Crystal	Space group	Case	Functional	Bond distance r_Ba–O (bond with the largest elongation, ε_tensile = 0%) [angstrom]	Bond distance r_Ba–O (bond with the largest elongation, ε_tensile = 1%) [angstrom]	Bond distance r_Ba–O (bond with the largest elongation, ε_tensile = 2.5%) [angstrom]	Bond distance r_Ba–O (bond with the largest elongation, ε_tensile = 5%) [angstrom]
barium zirconate	No. 221	cubic perovskite structure, in tension along [111], other stresses relaxed	DFT (r2SCAN)	2.974	2.991	3.017	3.062